Calculated properties

According to transition-state theory on RPBE with PBEsol's prefactor, a single Bi adatom at a close-packed step of V(110) (remark: the same calculation in r2SCAN+rVV10 missed its lab check on barriers; the adatom is metastable, as it's lower once it enters or rearranges the surface; the program warned about an electronic state; the prefactor is assumed, and may be tenfold off) has a per-path rate constant for interlayer exchange down the step at 25 °C of 700000 s⁻¹, a per-path rate constant for interlayer exchange down the step at 100 °C of 1.2e+07 s⁻¹, a per-path rate constant for interlayer exchange down the step at 250 °C of 3e+08 s⁻¹ and a per-path rate constant for interlayer exchange down the step at 400 °C of 1.8e+09 s⁻¹.

According to DFT-HSE06, Zn on Sn's site in rutile SnO2 [P42/mnm] (charge -1, spin 1/2, about Cs symmetry, nucleus: Sn with 6 O at 2.06 to 2.07 Å, 4.8 Å from the atom with the most spin, mean of 2 alike) (remark: the isotropic part lacks core polarization) has a ¹¹⁹Sn isotropic hyperfine parameter of 12.4 MHz and an axial component b of the tin-119 hyperfine tensor (A∥ = A_iso + 2b) of -0.77 MHz.

At the DFT-PBEsol level, the band of the symmetric Si-C stretch of CH3 bonded to Si (mixed with the symmetric Si-N stretch of NH bonded to two Si; 2 modes per cell) at the reacting site after the step N-H* + SiMe3(NMe2) → N-SiMe2(NMe2)* + CH4 on β-Si3N4(0001) with 6.0 NH2 and 6.0 NH per nm² (1.5 nm² cell) (remark: the product may have lower forms) shows an average length of the stretching bonds of 1.876 Å.

According to harmonic transition-state theory on rev-vdW-DF2, the elementary step CoCl2* → CoCl* + Cl* on CoSi(100) (Co/Si termination, Si precoverage 13.7 nm⁻²) (1.17 nm² surface supercell) (remark: this method missed its lab check on clean surfaces' barriers; the surface itself rearranges; the layer rearranges into a higher form than its reference, and a lower one may exist; the saddle has no imaginary mode on a rigid slab) has a log10(k_rev/s⁻¹) at 300 °C, per site at unit coverages of 4.3.

According to transition-state theory on HSE06-D3(BJ)//r2SCAN+rVV10 with a ωB97M-V cluster correction, the etch step (*Ge)2(*GeH)Ge(SH) + HBr(g) → (*Ge)2(*GeH)GeBr + H2S(g) (HBr replacing SH) on Ge(100)-(2×1) fully covered by SH–Ge–Ge–H dimers, all oriented the same way within the row (at the Ge initially bonded to S at 2.27 Å and to Ge at 2.45, 2.46 and 2.51 Å, breaking its 2.27 Å bond, 1.28 nm² cell) (remark: r2SCAN+rVV10 missed its lab check on barriers) has a log10 reaction rate (s⁻¹ per free site, from gas, 1 Torr, 25 °C) of -5.2, a log10 reaction rate (s⁻¹ per free site, from gas, 1 Torr, 250 °C) of -2.1, a log10 reaction rate (s⁻¹ per free site, from gas, 1 Torr, 600 °C) of -0.3, a log10 of the forward rate constant (s⁻¹) at 25 °C, starting from the adsorbed reactant of 0.3, a log10 of the forward rate constant (s⁻¹) at 250 °C, starting from the adsorbed reactant of 5.5 and a log10 of the forward rate constant (s⁻¹) at 600 °C, starting from the adsorbed reactant of 8.2.

At the transition-state theory with Eckart tunneling on PW6B95-D3(BJ)//ωB97X-D3(BJ) level, the gas-phase ligand exchange SnCl4 + BBr3 → SnBrCl3 + BBr2Cl (remark: not checked against measurements; part of the path wasn't followed, so the barrier may be higher) shows a log₁₀ of the second-order rate constant (cm³ molecule⁻¹ s⁻¹) in the infinite-pressure limit at 100 °C of -21.5, a log₁₀ of the second-order rate constant (cm³ molecule⁻¹ s⁻¹) in the infinite-pressure limit at 200 °C of -20.1, a log₁₀ of the second-order rate constant (cm³ molecule⁻¹ s⁻¹) in the infinite-pressure limit at 300 °C of -19.2 and a log₁₀ of the second-order rate constant (cm³ molecule⁻¹ s⁻¹) in the infinite-pressure limit at 400 °C of -18.5.

According to transition-state theory on HSE06-D3(BJ)//r2SCAN+rVV10, the ligand transfer F* + SiCl4 → Cl* + SiFCl3, which hands Cl to a top Sc atom (originally bonded to 6 F) on hexacoordinate site on the (100) face of ScF3 (surface unit cell of 1.62 nm²) (remark: r2SCAN+rVV10 missed its lab check on barriers; this method's largest rise lies between other states) has a log10 of the rate per empty site in s⁻¹ for gas-phase reactant at 1 Torr crossing the barrier at 150 °C of 3.5, a log10 of the rate per empty site in s⁻¹ for gas-phase reactant at 1 Torr crossing the barrier at 250 °C of 2.9, a log10 of the rate per empty site in s⁻¹ for gas-phase reactant at 1 Torr crossing the barrier at 350 °C of 2.5, a base-10 logarithm of the forward rate constant in s⁻¹ at 150 °C, with the adsorbed state as the initial state of 7.4, a base-10 logarithm of the forward rate constant in s⁻¹ at 250 °C, with the adsorbed state as the initial state of 8.2 and a base-10 logarithm of the forward rate constant in s⁻¹ at 350 °C, with the adsorbed state as the initial state of 8.7.

At the level of a mean-field microkinetic model on r2SCAN+rVV10//rev-vdW-DF2 (worse than guessing on published processes), thermal Ti(CH3)Cl3/SiH2Cl2 ALD of TiSi2 on C54-TiSi2(131) with Si/Ti termination (a < b < c setting) (doses: 10 Pa for 2 s then 100 Pa for 10 s, with 5 s purges) (remark: this model missed its lab check; growth from the precursor alone may be false; the model has no sink for the precursor's carbon, so any that stays limits growth; saturation is unsure, as dense layers rebuild the surface; no growth of TiSi2, with solid C favoured; that may be false, as this functional puts deposition too far uphill) shows a net Si deposition per ALD cycle at 100 °C of 0.00 atoms/nm², a net Ti deposition per ALD cycle at 100 °C of 0.00 atoms/nm², a net Si deposition per ALD cycle at 300 °C of 0.00 atoms/nm², a net Ti deposition per ALD cycle at 300 °C of 0.00 atoms/nm², a net Si deposition per ALD cycle at 400 °C of 0.00 atoms/nm² and a net Ti deposition per ALD cycle at 400 °C of 0.00 atoms/nm².

According to rev-vdW-DF2, solid Os(C5Me5)H5 (molecular crystal, space group P21212, 4 formula units per primitive cell) has a density of 2.064 g/cc, a shortest unit-cell edge of 6.061 Å, a middle lattice constant of 13.239 Å, a length of the longest crystallographic axis of 13.257 Å and a wavenumber of the lowest-lying optical phonon at the Brillouin zone center of 6 cm⁻¹.

At the r2SCAN+rVV10 level, the removal of one surface atom as Pd(g) on initially unpassivated palladium (111) surface with chlorine adsorbed to an areal density of 1.3 atoms/nm² (surface unit cell of 0.79 nm²) (remark: not checked against measurements; an upper bound; its electronic state is in doubt; r2SCAN+rVV10's magnetism here may be an artefact) shows a minimum removal energy over the sites sampled, any ligands coming from the surface of 5.37 eV.

According to optB88-vdW//rev-vdW-DF2, the reaction HI* → H* + I* on Ru(0001) precovered with 0.6 cymene per nm² (1.59 nm² cell, cymene: p-cymene) (remark: the same calculation in rev-vdW-DF2 missed its lab check on clean surfaces' barriers; an adsorbed state may be short-lived; the path may rise further; only an estimate, as no saddle converged) has a forward barrier E_a,fwd, referenced to the adsorbed reactant of 0.17 eV.

At the LAK ΔSCF on r2SCAN geometries level, the nearest metal to an H on metal at an O vacancy holding one H (charge +1) in amorphous 2:1:3 indium-gallium-zinc oxide (remark: not checked against measurements; a learned potential made the glass; without the cell's charged background, about 0.2 eV higher per unit of positive charge; some sites include a lasting rearrangement of the glass) shows a lowest Zn 2p binding energy shift among 10 Zn sites with respect to the Zn average in the defect-free film of -0.28 eV and a Zn 2p core-level binding energy shift relative to the Zn average in the defect-free film (maximum over 10 sites where the atom is Zn) of 0.60 eV.